Computed values

[SCAN+rVV10] Co2Se2BrCl (space group P-1) (remark: doubtful: it includes the strain energy of another functional's geometry): ΔHf = -0.63 eV atom⁻¹
[HSE06] VBaF6 (space group R-3): V/N = 14.3 Å³ per atom
[PBEsol] Zn4TiZr (space group F-43m), lithium on the zinc site (LiZn), 1/16 substitution: N(E) within ~0.4 eV of EF = 0.693 states/eV per atom, spin polarisation near the Fermi level = -9.35 %, largest on-site spin moment = 1.212 Bohr magnetons
[HSE06] VNbO5 (space group P4/nmm), neutral vacancy on the oxygen sublattice (v_O) (next to 1 Nb), vs. pure elements, 28 atoms/cell (remark: doubtful: it includes the strain energy of another functional's geometry): E_form = 4.82 eV